formula; symmetry; system; theory; remark; result
gallium boride (GaB2); P6/mmm, No. 191; -; r2SCAN-L; -; volume 9.5 Å³/atom
K3H2F; Immm; -; HSE; -; mean electron mass 0.66 m_e
Ge3O8Si; C2/m, No. 12; -; r²SCAN; without LO-TO splitting; top optical phonon 879 cm-1
MgHg2ZnSe4; R3m; +0.8% uniaxial strain along [0001]; r²SCAN; -; lowest optical phonon at the zone centre (negative if imaginary) 19.82 cm⁻¹
magnesium cadmium zinc telluride (MgCdZn3Te5); R3m, No. 160; -; BLYP; -; energy of formation -0.61 eV/atom
manganese platinum carbide (Mn3PtC); P-4m2, No. 115; fixed Mn3PtN cell; HSE; doubtful; "density of states within about 0.4 eV of the Fermi level 0.293 states/eV per atom; largest spin moment on one atom 3.750 μB"
Sb4Se3; Pnma; -; r2SCAN+D3(BJ); -; mean electron mass 0.51 m_e
YZn2 intermetallic; Imma, No. 74; -; r²SCAN; -; "density of states within about 0.4 eV of the Fermi level 0.589 states/eV per atom; shear modulus (Hill average) 46.49 GPa; Young's modulus (Hill average) 115.0 GPa; highest zone-centre vibration of the computed cell 201.5 cm⁻¹; Poisson's ratio (Hill average) 0.237; longitudinal speed of sound in a polycrystal 4.676 km/s"
In4AlSb3As2; Imm2; -; GGA-PBEsol; -; energy of formation -0.12 eV/atom
Cs2CdBr; Cmcm; -; r2SCAN+SOC; -; density of states within about 0.4 eV of the Fermi level 0.410 states/eV per atom
Cu3AsSe4; P-43m; -; DFT-LDA; -; density of states within about 0.2 eV of the Fermi level 0.383 states/eV per atom
pyrochlore Ge2In2O7; -; -; HSE06+BSE; -; refractive index at 589 nm with excitons 2.051